Computed values

At the r²SCAN level, Ti2CdN (titanium cadmium nitride) (space group P6_3/mmc, no. 194) shows a bulk modulus of 142 GPa.
At the G0W0 with spin-orbit coupling level, Aurivillius-phase Ta2Bi2BaO9 (space group I4/mmm, no. 139) shows a calculated band gap of 3.15 eV.
At the r²SCAN level, AlZnON (space group P3m1, no. 156) (temperature: 300) shows a lattice thermal conductivity along c at 300 K by the Boltzmann equation in r2SCAN of 44.72 W/(m K).
At the r²SCAN level, Y6TeO12 (space group R-3, no. 148) shows a net magnetic moment of 0.00 μB per atom.
According to HSE06, zinc-blende CdS (space group F-43m, no. 216) has a net magnetic moment of 0.00 μB per atom.
According to HSE06, Sr6Y2Al4O15 (strontium yttrium aluminum oxide) (space group C2, no. 5) has a calculated band gap of 5.72 eV.
According to r²SCAN, KSbB2O6 (space group Cc) has a formation energy of -2.21 eV per atom.
According to r²SCAN, the (10-12) surface of HfBe2 (space group P6/mmm) has a surface energy of 2.46 J/m².
At the r²SCAN level, a (110) slab of HgK2GeTe4 (space group I-42m, no. 121) shows a surface energy of 0.21 J/m².
According to HSE06 without spin-orbit coupling, averaged at 300 K, over all directions, Ra4Hf3TiO12 (radium hafnium titanium oxide) (space group P4/mmm, no. 123) (carriers: holes) has a mean hole mass in HSE06 without spin-orbit coupling of 3.56 mₑ.
At the strained cells' stresses (r2SCAN) level, Bi3W2AsO12 (space group P1) shows a longitudinal modulus, as AMSET was given it of 111 GPa.
At the HSE06 level, K3SbS4 (space group I-43m) shows a calculated band gap of 3.37 eV.